Task: estimate the revTPSS result for titanium mononitride (TiN) (space group P6₃/mmc, No. 194) (at the lattice parameters of ZrN).
Answer: density of states within about 0.2 eV of the Fermi energy 0.474 states/eV per atom